Simulation summary

## amorphous SiO2 film surface with an areal OH density of 4.1/nm², tricarbonyl(trimethylenemethane)ruthenium adsorbed on a full inhibitor layer of butanoic acid (bound by nPrCOOH + OH* → C4H7O2* + H2O; 3.4 per nm²), 10 Pa gas pressure, 1.45 nm² cell
transition-state theory on rev-vdW-DF2//r²SCAN+rVV10 results
remark: not checked against measurements; one patch of a glass that a learned potential made; the slab has a lower form; with estimated vibrations
log10 of the equilibrium fractional coverage by the intact molecule, ignoring reactions (250 °C): -8.4

## amorphous Al2O3 with 7.2 OH per nm², MoO2Cl2 adsorbed on a full inhibitor layer of CF3C2H4SH (bound by CF3C2H4SH + OH* → C3H4SF3* + H2O; 2.7 per nm²), 1.11 nm² cell, gas at 10 Pa
transition-state theory on rev-vdW-DF2//r²SCAN+rVV10 results
remark: not checked against measurements; one patch of a glass that a learned potential made; the slab has a lower form; with estimated vibrations
log10 of the equilibrium fractional coverage by the intact molecule, ignoring reactions (400 °C): -5.3

## TiN(111), with a full layer of O in the places of the next N, and H on one O in three, isopropoxodimethylaluminium adsorbed, 0.93 nm² cell, gas at 10 Pa
transition-state theory on rev-vdW-DF2//r²SCAN+rVV10 results
remark: not checked against measurements
log10 of the equilibrium fractional coverage by the intact molecule, ignoring reactions (250 °C): -8.7

## β-Si3N4(0001) with 6.0 OH/nm² and 6.0 NH/nm², HfCl4 adsorbed on a full inhibitor layer of bis(dimethylamino)dimethylsilane (bound by SiMe2(NMe2)2 + H* → SiC4H12N* + C2H7N; 2.0 per nm²), 10 Pa gas pressure, 1.50 nm² cell
transition-state theory on r²SCAN+rVV10 results
remark: not checked against measurements; the slab has a lower form; with estimated vibrations
log10 of the equilibrium fractional coverage by the intact molecule, ignoring reactions (250 °C): -6.1